DFT results

formula  system  functional  remark  result
a free-standing (-111) film of 6 cation layers cut from monoclinic (P21/c) Hf0.5Zr0.5O2  Hf and Zr in alternate planes, bare, doped with 1 Sr for Hf and 1 O vacancy per 44 Å² cell, dopants in the middle layers  r2SCAN on r2SCAN+rVV10 geometries  not checked against measurements  ΔE_sol (host + rock-salt SrO → doped host + monoclinic HfO2) 1.611 eV per Sr; abs. change in face-to-face E_vac offset (doped vs. undoped) 0.10 eV
free-standing (100) slab of polar orthorhombic (Pca21) ZrO2 with 6 cation layers  polarization axis c, 1×2 in-plane supercell, no surface passivation, 1 Zr replaced by Sr plus 1 O vacancy per 51 Å², substitution in the cation layer nearest the surface  r2SCAN on r2SCAN+rVV10 geometries  not checked against measurements  ΔE_sol (host + rock-salt SrO → doped host + monoclinic ZrO2) -0.561 eV per Sr; Δ(E_vac,near − E_vac,far) on doping (faces near to and far from the dopants) -1.21 eV